| formula | case | method | remark | C 1s core ionization energy (relative to the vacuum level of the surface with no adsorbate, calibrated using one experimental peak) [eV] |
|---|---|---|---|---|
| clean monoclinic HfO2(-111) surface | C atom (bonded to H, 2 C and Pt; one of 4 alike) of intact adsorbed Pt(MeCp)Me3, θ = 0.76 nm⁻² | PBEsol ΔSCF on r²SCAN+rVV10 geometries | its lab check passed, but had no case like this | 290.16 |
| hydroxylated α-cristobalite SiO2(101) (single silanols, 4.9 OH/nm²) | C atom (in C4H12NO3Si; bonded to 3 H and O) of the adsorbed product of the step O-SiMe2(NMe2)* + O3 → O-SiMe(NMe2)(OOOMe)* (earlier: SiMe2(NMe2)2 binds at O-H and loses NMe2 as HNMe2), θ = 0.61 nm⁻² | PBEsol ΔSCF on r²SCAN+rVV10 geometries | its lab check passed, but had no case like this; the product may have lower forms | 291.49 |
| bare monoclinic ZrO2(-111) | C atom (bonded to 3 H and O) of intact adsorbed SiMe3(OMe), coverage 0.75 per nm² | r²SCAN ΔSCF on r²SCAN+rVV10 geometries | its lab check passed, but had no case like this; at best metastable, as a reacted form is lower | 291.91 |
| bare, unpassivated amorphous Al2O3 | C atom (bonded to H and 2 C; C-C 1.38 to 1.39 Å; one of 2 alike) of intact adsorbed pyridine, θ = 0.90 nm⁻² | HSE06 ΔSCF on r²SCAN+rVV10 geometries | one small patch, and a learned potential made the glass; a bond of the surface opens; less sure, as electrons probably drifted into a level that the hole pulls down | 292.07 |